Computed values

r2SCAN+rVV10 run on In3ZnAsSe4 (space group P1, no. 1) finished: conduction-band density-of-states effective mass = 0.12 m_e, NC (300 K) = 1.1e+18 per cm³, energy distance from the lowest conduction band to the next = 2.50 eV, hole effective mass = 0.64 m_e, valence band DOS mass = 1.2 m_e, effective density of states in the valence band at room temperature = 3.2e+19 per cm³
r2SCAN meta-GGA run on Nb3ScMg4N8 (space group R-3m, no. 166) finished: Fermi-level density of states = 0.23 per eV per atom
r2SCAN+rVV10 run on AlK2Cl4F (space group P4/mmm, no. 123) finished: electron mass m* in the basal (ab) plane = 0.45 m_e, electron effective mass me* along the c direction = 0.68 m_e
r2SCAN+rVV10 run on Y8GeSi3Te4 (space group R-3m, no. 166) finished: interband part of Im ε(ω) at a photon energy of 0.5 eV = 9.9, interband part of Im ε(ω) at a photon energy of 0.75 eV = 11, interband part of Im ε(ω) at a photon energy of 1 eV = 13, interband part of Im ε(ω) at a photon energy of 1.25 eV = 14, interband part of Im ε(ω) at a photon energy of 1.5 eV = 14, interband part of Im ε(ω) at a photon energy of 2 eV = 11
r2SCAN+rVV10 run on MgY2Se4 (space group Pnma, no. 62) finished: effective electron mass in the b direction = 0.31 m_e, electron effective mass along the a axis = 1.1 m_e, electron effective mass me* along the c direction = 2.5 m_e
r2SCAN meta-GGA run on MgMn4GaC2 (space group P-6m2) finished: NN Mn–C separation = 1.97 Å, NN Mn–Ga separation = 2.66 Å, NN Mg–Mn separation = 2.91 Å
r2SCAN+rVV10 run on Bi2AuAgBa2 (space group P-6m2, no. 187) finished: reflectance at 450 nm = 42 %, reflectance at 550 nm = 54 %, reflectance at 633 nm = 54 %, reflectance at 650 nm = 53 %
r2SCAN meta-GGA run on Zn2Ag6La (space group P4/mmm, no. 123) finished: shear modulus G = 26.0 GPa, Young's modulus (Y) = 70.7 GPa, Poisson's coefficient ν = 0.36, density ρ = 8.80 g/cc, bulk modulus of elasticity = 83.8 GPa, universal anisotropy index (5G_V/GR + KV/KR − 6) = 1.7
r2SCAN+rVV10 run on 2H-NbS2 (space group P6_3/mmc, no. 194) (remark: elastically unstable) finished: density ρ = 4.09 g/cc [experimental value: density = 4.41 g/cm³ (hexagonal)]
r2SCAN+rVV10 run on C2H6K3O8P (space group P-1, no. 2) finished: mean net atomic charge of K from Bader analysis = 0.88 e, mean net atomic charge of H from Bader analysis = 0.43 e, mean net atomic charge of C from Bader analysis = 1.11 e, mean net atomic charge of P from Bader analysis = 3.83 e, mean net atomic charge of O from Bader analysis = -1.41 e
r2SCAN+U+rVV10 run on NiTl2Br6 (space group Fm-3m, no. 225) finished: size of the spin moment per nickel atom with spin-orbit interaction included = 1.04 μ_B, total spin magnetic moment with spin-orbit coupling = 0.36 μB per formula unit
r2SCAN meta-GGA run on CuIrLa2As2O2 (space group P-4m2, no. 115) finished: C11 = 174 GPa, C12 = 61.1 GPa, C13 = 71.5 GPa, C33 = 111 GPa, C44 = 32.6 GPa, C66 = 41.2 GPa